Calculated properties

crystal & symmetry & method & mean Bader charge (Ba) [e] & mean Bader charge (Ca) [e] & mean Bader charge (In) [e] & mean Bader charge (Bi) [e] \\
\hline
Ba2CaIn2Bi4 & C2/m & r2SCAN+rVV10 & 1.28 & 1.38 & 0.14 & -1.05 \\